{"formula": "Y3Bi2Te", "sg": "Immm", "case": "wavelength: 1310, thickness: 10", "xc": "r²SCAN+rVV10", "a* (+ red, − green)": -1, "yellowness (b*)": -2, "C* value in CIELAB colour space": 2, "flat-surface solar absorptance [%]": 62, "visible light transmission (VLT) at 10 nm film thickness [%]": 39, "energy width of the hyperbolic regime [eV]": 0.00}
{"formula": "Cu2ZnSnTe3Se", "sg": "P1", "xc": "HSE06", "theoretical lowest direct bandgap [eV]": 0.82, "volumetric mass density [g cm⁻³]": 5.82, "energy relative to competing phases [meV per atom]": 19}
{"formula": "hexagonal YGaO3", "sg": "P63cm", "xc": "Boltzmann equation in r²SCAN", "off-diagonal fraction κOD/κL at 300 K (BTE, r2SCAN) [%]": 6.85, "max-to-min anisotropy ratio of the phonon thermal conductivity at 300 K from r²SCAN BTE calculations": 1.55, "worst-direction phonon thermal conductivity kph at 300 K (Boltzmann transport, r2SCAN) [W/m·K]": 9.58, "average relative linewidth ⟨Γ/ω⟩ at 300 K from the r2SCAN phonon Boltzmann equation [%]": 2.77, "orientationally averaged κ_lat at 300 K from r2SCAN [W/m·K]": 11.4}
{"formula": "ScAlN2", "sg": "Pmc21", "xc": "Boltzmann equation in the hybrid HSE06", "off-diagonal fraction κOD/κL at 300 K from phonon Boltzmann transport at the HSE06 level [%]": 0.32, "HSE06 Boltzmann-transport lattice thermal conductivity anisotropy (highest/lowest direction) at 300 K": 1.53, "lowest principal lattice thermal conductivity (LTC) at 300 K from an HSE06 phonon BTE calculation [W/m·K]": 40.23, "average phonon broadening relative to mode frequency at 300 K from the BTE with the HSE06 hybrid functional [%]": 0.55, "mean phonon thermal conductivity at 300 K from Boltzmann transport with the HSE06 hybrid functional [W/m·K]": 53.38, "HSE06 mean lattice thermal conductivity κ_lat at 300 K including boundary scattering in 20 nm grains [W/m·K]": 14.3}
{"formula": "Li2NiMnTi2O8", "sg": "C2/m", "xc": "PBEsol, harmonic", "softest optical mode frequency at q = 0 in GGA-PBEsol (negative if unstable) [cm⁻¹]": -44, "PBEsol maximum zone-center phonon frequency without the nonanalytic term [cm⁻¹]": 646, "lowest cell-doubling zone-boundary phonon frequency from PBEsol (imaginary frequencies given as negative) [cm⁻¹]": -54, "largest imaginary phonon frequency from PBEsol (shown as negative, 0 if none) [cm⁻¹]": -54, "ω_max (PBEsol phonons) [cm⁻¹]": 676}
{"formula": "MgScAlO4", "sg": "R3m", "xc": "HSE06", "theoretical lowest direct bandgap [eV]": 6.15}
{"formula": "CrTi4N5", "sg": "I4/mmm", "xc": "r²SCAN+DMFT at 600 K", "relative change in ρ at one-tenth of the assumed scattering rate [%]": 53}
{"formula": "Hf4CN", "sg": "Imma", "xc": "r²SCAN, with independent particles", "film extinction coefficient at 365 nm": 1.84, "index of refraction of the film at 365 nm": 2.05}
{"formula": "Mo3MnB4", "sg": "Pm", "xc": "r2SCAN", "magnetization M [μ_B/atom]": 0.00}
{"formula": "Pt2Ge3 (001)", "sg": "Pnma", "xc": "RPBE", "E_ads(H) from RPBE [eV]": -0.10}
{"formula": "Hf4N3", "sg": "R3m", "xc": "r²SCAN, from the Fermi surface", "directionally averaged Drude plasma energy [eV]": 2.22}
{"formula": "FeCo3 (110)", "sg": "Fm-3m", "xc": "r2SCAN", "E_vac − EF [eV]": 4.84}
{"formula": "La2ON", "sg": "R-3m", "xc": "PBEsol", "E_form [eV per atom]": -2.24}
{"formula": "Er4O4S3", "sg": "Amm2", "xc": "r2SCAN", "shear elastic modulus [GPa]": 53, "modulus of elasticity [GPa]": 136}
{"formula": "Hf4NiAs", "sg": "I422", "xc": "r2SCAN", "E_form [eV per atom]": -0.61}
{"formula": "VAu4 (110)", "sg": "I4/m", "xc": "r2SCAN", "surface formation energy [J m⁻²]": 1.23}
{"formula": "Zr3ZnN (011)", "sg": "Cmcm", "xc": "r2SCAN", "surface formation energy [J m⁻²]": 1.86}
{"formula": "ZnSiAsP", "sg": "I212121", "xc": "HSE06", "theoretical lowest direct bandgap [eV]": 1.87}
{"formula": "Sr6GaN5", "sg": "P63/mcm", "xc": "r2SCAN", "shear elastic modulus [GPa]": 31, "modulus of elasticity [GPa]": 81}
{"formula": "Rb2AgCrCl6", "sg": "P-3m1", "xc": "r2SCAN", "incompressibility [GPa]": 13}
{"formula": "BiCo2O6", "sg": "P-31m", "xc": "r²SCAN+U", "volumetric mass density [g cm⁻³]": 7.65, "energy relative to competing phases [meV per atom]": 99, "Fermi-level density of states [per eV per atom]": 0.58}
{"formula": "CuNi3O4", "sg": "Cmmm", "xc": "r²SCAN+U", "V/N [Å³ per atom]": 9.3}
{"formula": "ordered AgAlSe0.5S1.5", "sg": "C2", "xc": "HSE06", "theoretical E_gap [eV]": 2.90}
{"formula": "thortveitite-type cadmium pyroarsenate", "xc": "r2SCAN", "theoretical E_gap [eV]": 2.54}
{"formula": "tetragonal thallium monosulfide", "sg": "I4/mcm", "xc": "r²SCAN+rVV10", "E_form [eV per atom]": -0.33, "experiment": "formation enthalpy = -52.72 kJ/mol (298 K)"}
{"formula": "PbSn3Se4", "sg": "Pm", "xc": "r²SCAN+rVV10", "volumetric mass density [g cm⁻³]": 6.62, "energy relative to competing phases [meV per atom]": 9, "E_coh [eV per atom]": 3.56}
{"formula": "Mg5Ag4Bi", "sg": "P4/mmm", "xc": "r2SCAN", "incompressibility [GPa]": 62}
{"formula": "Li2Sn2Se3", "sg": "R-3m", "case": "temperature: 600, bands: hse06, carriers: electrons, doping: 19", "xc": "strained cells' stresses (r²SCAN+rVV10)", "AMSET input longitudinal modulus [GPa]": 83}
{"formula": "Nb2VCo3 (10-11)", "sg": "P63/mmc", "xc": "r2SCAN", "surface formation energy [J m⁻²]": 2.85}
{"formula": "LiScSi2", "sg": "Cmcm", "xc": "phonons alone in r²SCAN, at 300 K", "conduction-electron mean free path at 300 K calculated with r2SCAN plus any correction for spin-orbit interaction [nm]": 14.2, "intrinsic (phonon-limited) resistivity ρe-ph at T = 300 K (r²SCAN plus SOC correction, if any) [μΩ·cm]": 28.41}
{"formula": "SrCaLaBiO6", "sg": "P21", "xc": "HSE06", "magnetization M [μ_B/atom]": 0.00}
{"formula": "ordered MoTe0.5Se1.5", "sg": "P3m1", "xc": "derived from AMSET without the carriers' screening of phonons (r²SCAN's bands fitted to HSE06's, with spin-orbit coupling), and from the phonons' Boltzmann equation (r²SCAN+rVV10)", "maximum n-type thermoelectric figure of merit at 300 K using the computed κL": 0.0343}